{"compound": "Mg2Ge3O8", "space_group": "P4332", "system": "(100) surface", "method": "DFT (r2SCAN)", "valence band maximum below the vacuum level [eV]": 6.8}
{"compound": "AgCuZnSiTe4", "space_group": "I-4", "method": "DD-RSH-CAM with spin-orbit coupling", "theoretical excess of the smallest direct bandgap over the fundamental bandgap at the DD-RSH-CAM level [eV]": 0.04}
{"compound": "scandium tin telluride Sc2SnTe4", "space_group": "No. 62", "method": "DFT (r2SCAN)", "theoretical lowest direct bandgap [eV]": 0.99}
{"compound": "Na-Zn-Al compound NaZnAl", "space_group": "No. 62", "method": "DFT (r2SCAN)", "K0 [GPa]": 43}